Crystal, System, Theory, Remark, Si IAO charge (ground state) [e]
nitrided SiO2 on (110) silicon, "Si atom (bonded to 3 Si at 2.32 to 2.35 Å; 0.0 Å from the defect's centre; 0.8 Å into the Si from the interface) at a Si dangling bond (backed by three Si, a centre of the Pb family) (charge 0; spin moment 1 μB; 0.8 Å into the Si from the interface) in a stack", HSE06, one small model of the interface, -0.10